compound	symmetry	theory	result
Ta2Ti2GeSi	P4mm	DFT (PBEsol)	elastic stiffness coefficient c33 360.9 GPa; elastic stiffness coefficient c44 85.19 GPa; orientationally averaged unscreened plasma frequency 4.140 eV; in-plane Drude plasma frequency 4.659 eV; ρ0λ averaged over transport directions 13.21 10⁻¹⁶ Ω m²; bulk resistivity × MFP, basal plane 10.47 10⁻¹⁶ Ω m²
CHfTeZr	P6_3mc	DFT (PBEsol)	elastic stiffness coefficient c33 286.5 GPa; elastic stiffness coefficient c44 124.1 GPa; Poisson's ratio (Hill) 0.222; longitudinal sound speed in the polycrystalline material 5.446 km/s; polycrystalline transverse sound velocity 3.256 km/s; Debye temperature from elastic constants 414.4 K
SSiTe	R-3m	HSE06+D3(BJ)	elastic stiffness coefficient c33 45.36 GPa; elastic stiffness coefficient c44 13.67 GPa; Poisson's ratio (Hill) 0.356
AlBaMg	I4/mmm	HSE06 hybrid DFT	elastic stiffness coefficient c33 31.37 GPa; elastic stiffness coefficient c44 13.13 GPa; Poisson's ratio (Hill) 0.245; longitudinal sound speed in the polycrystalline material 3.750 km/s; polycrystalline transverse sound velocity 2.180 km/s; Debye temperature from elastic constants 226.5 K
Ni5PSi	P4/mmm	DFT (PBEsol)	elastic stiffness coefficient c33 317.1 GPa; elastic stiffness coefficient c44 115.2 GPa; Poisson's ratio (Hill) 0.328; longitudinal sound speed in the polycrystalline material 6.698 km/s; polycrystalline transverse sound velocity 3.389 km/s; Debye temperature from elastic constants 510.9 K
CaPt3Al2	P6/mmm	optB88-vdW	elastic stiffness coefficient c33 282.9 GPa; elastic stiffness coefficient c44 58.80 GPa; Poisson's ratio (Hill) 0.276; longitudinal sound speed in the polycrystalline material 4.701 km/s; polycrystalline transverse sound velocity 2.615 km/s; Debye temperature from elastic constants 330.9 K
C3TaV2	P4/nmm	DFT (PBEsol)	elastic stiffness coefficient c33 670.8 GPa; elastic stiffness coefficient c44 182.1 GPa; Poisson's ratio (Hill) 0.226; longitudinal sound speed in the polycrystalline material 8.158 km/s; polycrystalline transverse sound velocity 4.852 km/s; Debye temperature from elastic constants 752.3 K
Sc4CNO2	I4/mmm	DFT (PBEsol)	elastic stiffness coefficient c33 434.8 GPa; elastic stiffness coefficient c44 144.9 GPa; Poisson's ratio (Hill) 0.193; longitudinal sound speed in the polycrystalline material 9.490 km/s; polycrystalline transverse sound velocity 5.852 km/s; Debye temperature from elastic constants 858.8 K
LaSiZn	P6_3/mmc	r2SCAN meta-GGA	elastic stiffness coefficient c33 130.0 GPa; elastic stiffness coefficient c44 60.91 GPa; Poisson's ratio (Hill) 0.195; longitudinal sound speed in the polycrystalline material 5.362 km/s; polycrystalline transverse sound velocity 3.299 km/s; Debye temperature from elastic constants 383.7 K
Sc2Te	I4/mmm	HISS	elastic stiffness coefficient c33 139.8 GPa; elastic stiffness coefficient c44 37.59 GPa; Poisson's ratio (Hill) 0.325; longitudinal sound speed in the polycrystalline material 4.736 km/s; polycrystalline transverse sound velocity 2.412 km/s; Debye temperature from elastic constants 285.4 K
Ir3Si	I4/mcm	r2SCAN meta-GGA	elastic stiffness coefficient c33 550.6 GPa; elastic stiffness coefficient c44 71.84 GPa; Poisson's ratio (Hill) 0.350; longitudinal sound speed in the polycrystalline material 5.086 km/s; polycrystalline transverse sound velocity 2.440 km/s; Debye temperature from elastic constants 340.6 K
GeZr2	I4/mcm	DFT (PBEsol)	elastic stiffness coefficient c33 243.5 GPa; elastic stiffness coefficient c44 110.2 GPa; orientationally averaged unscreened plasma frequency 3.637 eV; in-plane Drude plasma frequency 2.906 eV; bare c-axis plasma frequency ωp,c 4.775 eV; ρ0λ averaged over transport directions 18.21 10⁻¹⁶ Ω m²
Ca2Y6Ga3Si	I4mm	DFT (PBEsol)	elastic stiffness coefficient c33 57.16 GPa; elastic stiffness coefficient c44 30.60 GPa; Poisson's ratio (Hill) 0.278; longitudinal sound speed in the polycrystalline material 4.077 km/s; polycrystalline transverse sound velocity 2.260 km/s; Debye temperature from elastic constants 252.0 K
Al3IrTa2	P6_3/mmc	DFT (PBEsol)	elastic stiffness coefficient c33 359.9 GPa; elastic stiffness coefficient c44 120.9 GPa; Poisson's ratio (Hill) 0.260; longitudinal sound speed in the polycrystalline material 5.490 km/s; polycrystalline transverse sound velocity 3.128 km/s; Debye temperature from elastic constants 418.7 K
Ge3S6Sb2	R3m	rVV10	elastic stiffness coefficient c33 37.62 GPa; elastic stiffness coefficient c44 20.57 GPa; Poisson's ratio (Hill) 0.290
Pt2S3Te	P3m1	rVV10	elastic stiffness coefficient c33 36.13 GPa; elastic stiffness coefficient c44 26.67 GPa; Poisson's ratio (Hill) 0.251